Simulation summary

otherwise Br-covered Si(001)-2×1, reaction SiH2Cl2(g) → SiHCl2* + H* (dissociative adsorption) at the two atoms of one dimer (bare Si and bare Si), 2.36 nm² cell
functional: transition-state theory on HSE06-D3(BJ)//r2SCAN+rVV10 with a CCSD(T) cluster correction
remark: r2SCAN+rVV10 missed its lab check on barriers
log₁₀ of the rate of crossing the barrier from the gas, per free site, in s⁻¹, at p = 1 Torr and T = 400 °C: 1.7
log₁₀ of the rate of crossing the barrier from the gas, per free site, in s⁻¹, at p = 1 Torr and T = 600 °C: 1.6
log₁₀ of the rate of crossing the barrier from the gas, per free site, in s⁻¹, at p = 1 Torr and T = 800 °C: 1.5
log₁₀ of the rate of crossing the barrier from the gas, per free site, in s⁻¹, at p = 1 Torr and T = 1000 °C: 1.5
log k (base 10, s⁻¹) referenced to the adsorbed state, T = 400 °C: 8.4
log k (base 10, s⁻¹) referenced to the adsorbed state, T = 600 °C: 9.3